First-principles data

Crystal & Space group & Theory & Formation energy from the elements [eV atom⁻¹] \\
\hline
Bi2FeGaO6 & R3 & r²SCAN+U & -1.6 \\
Mg6Cu16Si7 & Fm-3m & r²SCAN & -0.2 \\
SrNiO2 & Cmcm & r²SCAN+U & -2.0 \\
monoclinic Lu₂V₂O₇ & C2/m, monoclinic & r²SCAN & -3.2 \\